DFT results

With GGA-PBEsol, we obtain for the (11-20) surface of MgMoN2 (space group P63/mmc) (7.2-Å-thick slab) an electron work function of 3.68 eV.

Calculations on the (110) surface of In2TeS (space group Pmn21) (15.6-Å-thick slab) with GGA-PBEsol yield a CBM depth below vacuum of 4.28 eV.

With r²SCAN, we obtain for germanium at the phosphorus position (Ge_P) in TaPO5 (space group P4/nmm) (1-in-8 replacement) a lattice constant a of 6.497 Å, a unit-cell parameter c of 3.991 Å, a ⟨d⟩ from the doped site to its 4 NNs of 1.713 Å and a relative change in mean atomic volume of 1.221 %.

With SevenNet-0 (machine-learned potential), we obtain for Fe2MnGeN (space group I4/mcm) a Hill shear modulus of 38.19 GPa, a Young's modulus (Voigt–Reuss–Hill average) of 104.5 GPa, a C11 of 194.4 GPa, a C12 of 124.1 GPa, a C13 of 75.36 GPa and a C33 of 245.2 GPa.

With GGA-PBEsol, we obtain for zinc at the gallium position (Zn_Ga) (site 3 of 3) in Ga3B2P5 (space group R3m) (1-in-9 replacement) (remark: doubtful) a total magnetization of the cell of 0.044 Bohr magnetons and a largest on-site spin moment of 0.007 Bohr magnetons.

With GGA-PBEsol, we obtain for ZnGa2Te4 (zinc gallium telluride) (space group I-42m) a V/N of 29.5 Å³/atom.

With r²SCAN+SOC, we obtain for the (110) surface of CaIrP (space group I41md) (11.7 Å film) (remark: doubtful: it includes the strain energy of another functional's geometry) a surface energy σ of 1.15 J m⁻².

With r²SCAN, we obtain for a thin film exposing the (010) face of W2MoVO8 (film thickness ~10 Å, plane indexed on the ordered lattice, Se replacing the outermost O atoms) (remark: doubtful) an electronic DOS in a window of about ±0.2 eV centered on the Fermi energy of 0.298 states/eV per atom, a spin polarization around the Fermi energy of 4.62 % and a largest on-site spin moment of 1.577 Bohr magnetons.

With HSE, we obtain for a thin film exposing the (110) face of CdZnS2 (~10 Å slab cut parallel to {21-30} of the hexagonal parent structure, with Se occupying the outermost S sites) a CBM depth below vacuum of 3.77 eV.

With GGA-PBEsol, we obtain for a neutral Ni vacancy (next to 3 Sc and 6 Sn) in ScNiSn (space group P-62m) (27-atom cell) an electronic DOS in a window of about ±0.4 eV centered on the Fermi energy of 0.458 states/eV per atom.

Calculations on Fe5Ge (space group P-3m1) with SOGGA yield a total magnetic moment per atom of 1.66 μB per atom.

Calculations on TaCo2In (space group Fm-3m) with GGA-PBEsol yield a C44 of 116.0 GPa, a largest on-site spin moment of 0.997 Bohr magnetons and a Hill-averaged Poisson ratio of 0.307.

With r²SCAN+D3(BJ)+SOC, we obtain for a neutral tantalum-site vacancy (V_Ta) in TaPt4 (space group C2/m) (30-atom cell, Pt-rich growth conditions) (remark: doubtful: it includes the strain energy of another functional's geometry) a defect formation energy of 2.00 eV.

With LDA, we obtain for K2MnI3Cl3 (space group Fmm2) an electronic DOS in a window of about ±0.4 eV centered on the Fermi energy of 0.222 states/eV per atom, a spin polarization around the Fermi energy of 29.08 % and a largest on-site spin moment of 3.026 Bohr magnetons.

With rVV10, we obtain for K2Rh2SeS3 (space group Cm) (remark: doubtful: it includes the strain energy of another functional's geometry) an enthalpy of mixing ΔH_mix from the P-3m1 end members KRhSe2 and KRhS2 of 8.557 meV/atom.

Calculations on MoN (molybdenum mononitride) (space group P31c) with HSE yield an electronic DOS in a window of about ±0.4 eV centered on the Fermi energy of 0.263 states/eV per atom.

Calculations on the (10-10) surface of CaNi2Ga (space group P63/mmc) (10.6-Å-thick slab) with HSE yield a calculated VBM–CBM gap of 0.00 eV.

Calculations on a neutral sodium-site vacancy (V_Na) (site 1 of 2) in Na3GaI4 (space group I4/mmm) (calculated in a cell of 32 atoms) with GGA-PBEsol (remark: doubtful: the moment doesn't fit the electron count, so bands are partly filled on this k-mesh) yield a total magnetization of the cell of 0.539 Bohr magnetons and a largest on-site spin moment of 0.044 Bohr magnetons.

With HSE, we obtain for a neutral Mo vacancy (site 3 of 3) in WMo3C4 (space group Pmn21) (32-atom cell) an electronic DOS in a window of about ±0.4 eV centered on the Fermi energy of 0.175 states/eV per atom.

Calculations on HfTiSi4 (space group Pmma) with r²SCAN yield an electronic DOS in a window of about ±0.4 eV centered on the Fermi energy of 0.255 states/eV per atom.

With GGA-PBEsol, we obtain for the (10-10) surface of BaLaTe2 (space group R-3m) (8.0-Å-thick slab) a surface energy σ of 0.82 J m⁻².

With LDA, we obtain for a neutral tungsten-on-molybdenum antisite (W_Mo) in WMoSSe3 (space group P21/m) (vs. pure elements, 24 atoms/cell) (remark: doubtful: it includes the strain energy of another functional's geometry) a defect formation energy of 0.42 eV.

With HISS, we obtain for the (11-20) surface of ZnO (space group R3m) (8.1 Å film) an ionisation energy of 7.42 eV. Experimentally, ZnO (P63mc) has an ionisation energy of 7.92 eV.

Calculations on Sc5ZrIn4 (space group P4/mmm) with HSE yield a calculated VBM–CBM gap of 0.00 eV.